DFT results

hexagonal perovskite RbNiCl$_3$ | r2SCAN+U and HSE06 | highest polar LO phonon frequency: 281 cm⁻¹
alpha-Y$_2$Si$_2$O$_7$ | r2SCAN | highest polar LO phonon frequency: 1083 cm⁻¹
Hf(P2S6)2 in I41/a | r2SCAN | highest polar LO phonon frequency: 627 cm⁻¹
Y2TeSe2 in Immm | r2SCAN and r2SCAN+rVV10 | highest polar LO phonon frequency: 261 cm⁻¹
monoclinic Cu$_2$SiS$_3$ | r2SCAN | highest polar LO phonon frequency: 578 cm⁻¹
antiperovskite Ca$_3$BiN in Pm$\bar{3}$m | r2SCAN | highest polar LO phonon frequency: 409 cm⁻¹
KSH in P2$_1$/m | r2SCAN | highest polar LO phonon frequency: 2647 cm⁻¹
CoInTiS$_3$ in P2$_1$/m | r2SCAN and PBEsol+U | highest polar LO phonon frequency: 392 cm⁻¹
BaTe$_3$O$_8$ in C2/c | r2SCAN | highest polar LO phonon frequency: 779 cm⁻¹
TaO(PO4) in Cc | r2SCAN | highest polar LO phonon frequency: 1241 cm⁻¹
smirnite (Bi$_2$O$_2$(TeO$_3$)) | r2SCAN and r2SCAN+rVV10 | highest polar LO phonon frequency: 767 cm⁻¹
MnAl$_2$Sb$_2$(PO$_4$)$_6$ in R$\bar{3}$ | r2SCAN+U and HSE06 | highest polar LO phonon frequency: 1347 cm⁻¹
Sr$_2$RhRuO$_8$ in P1 | r2SCAN and HSE06 | highest polar LO phonon frequency: 819 cm⁻¹
K$_5$AuP$_2$ in P6$_3$/mmc | r2SCAN and r2SCAN+rVV10 (remark: has imaginary modes) | highest polar LO phonon frequency: 324 cm⁻¹
LiSrB$_3$S$_6$ in Cc | r2SCAN | highest polar LO phonon frequency: 964 cm⁻¹
NbP$_2$S$_6$ in P1 | r2SCAN+rVV10 and HSE06 | highest polar LO phonon frequency: 624 cm⁻¹